First-principles data

When monoclinic Te2BrCl (space group No. 12) is calculated with r²SCAN+rVV10, the nearest neighbours (Te–Cl) is 2.42 Å, the nearest neighbours (Te–Te) is 2.90 Å and the nearest neighbours (Te–Br) is 2.94 Å.
We ran r²SCAN on tetragonal La6AlSn (space group No. 123) and found that its nearest neighbours (La–Al) is 3.53 Å, its nearest neighbours (La–La) is 3.53 Å and its nearest neighbours (La–Sn) is 3.55 Å.
When rhombohedral K3TaTeSe3 (space group No. 160) is calculated with r²SCAN+rVV10, the nearest neighbours (Ta–Se) is 2.39 Å, the nearest neighbours (Ta–Te) is 2.68 Å and the nearest neighbours (K–Se) is 3.31 Å.
We ran r²SCAN+rVV10 on trigonal RbIn2GaI8 (space group No. 147) and found that its nearest neighbours (In–I) is 2.72 Å, its nearest neighbours (Ga–I) is 3.20 Å and its nearest neighbours (Rb–I) is 4.29 Å.
We ran r²SCAN on cubic Sc2Rh6B (space group No. 225) and found that its nearest neighbours (Rh–B) is 2.06 Å and its nearest neighbours (Sc–Rh) is 2.82 Å.
When Fe3Al (space group P2/m) is calculated with r²SCAN, the nearest neighbours (Fe–Fe) is 2.47 Å and the nearest neighbours (Fe–Al) is 2.53 Å.
When orthorhombic Ca3MnN4 (space group No. 31) is calculated with r²SCAN, the nearest neighbours (Mn–N) is 1.70 Å and the nearest neighbours (Ca–N) is 2.20 Å.
We ran r²SCAN on Ta6Fe5Ru (space group Cmmm) and found that its nearest neighbours (Ta–Fe) is 2.64 Å and its nearest neighbours (Ta–Ru) is 2.69 Å.